DFT results

Within DFT-r2SCAN, an O vacancy in the interfacial region of orthorhombic Hf₀.₅Zr₀.₅O₂(100) on amorphous SiO₂ (1.8 Å into the amorphous SiO2 from interface 1, total charge 0, reaction: Si-Si + a free H atom → Si• + H-Si, or a bridge of H) (remark: one path at one site in one model; an end point may not be fully relaxed; may include a change elsewhere in the stack; more than one step, with one saddle converged; not checked against measurements) is found to have an Ea,fwd of 0.04 eV. Within a collision-limit estimate on CCSD(T)//PBE0-D3(BJ), the gas-phase reaction ZrI(OMe)3 → Zr(OMe)3 + I (remark: not checked against measurements) is found to have a log10 of the upper limit to the high-pressure-limit rate constant (s⁻¹) at 200 °C of -22.1, a log10 of the upper limit to the high-pressure-limit rate constant (s⁻¹) at 300 °C of -15.1 and a log10 of the upper limit to the high-pressure-limit rate constant (s⁻¹) at 400 °C of -10.2. Within rev-vdW-DF2, the dissociation of adsorbed SiHCl₂ into adsorbed SiCl₂ and H on the Co/Si-terminated CoSi₂(110) surface (remark: this method missed its lab check) is found to have an Ea from the adsorbed reactant of 0.06 eV. Cu(110) + 1.4 N/nm² (adsorbed on the bare surface) (0.72 nm² slab cell) was studied in rev-vdW-DF2//r2SCAN+rVV10 (remark: r2SCAN+rVV10 missed its lab check on level shifts), where its work function equals 4.89 eV and its Δφ vs. the unmodified surface equals 0.17 eV.